First-principles data

DFT (r2SCAN) predicts that the vacancy-sulfur pair (Vac(Ga)–S(P)) in GaP (charge -2) (remark: such values missed their lab check, which had only other elements; one k-point can split like atoms by about 0.3 eV) has a P 2p core-electron binding energy shift ΔCEBE referenced to defect-free bulk (initial-state model, mean of 3 atoms at a distance of 2.8 Å from the defect centre) of -1.41 eV, a Ga 2p core-electron binding energy shift ΔCEBE referenced to defect-free bulk (initial-state model, mean of 3 atoms at a distance of 3.0 Å from the defect centre) of -0.15 eV, a Ga 2p core-electron binding energy shift ΔCEBE referenced to defect-free bulk (initial-state model, mean of 6 atoms at a distance of 4.0 Å from the defect centre) of -0.74 eV and a Ga 2p core-electron binding energy shift ΔCEBE referenced to defect-free bulk (initial-state model, mean of 3 atoms at a distance of 4.8 Å from the defect centre) of -0.76 eV.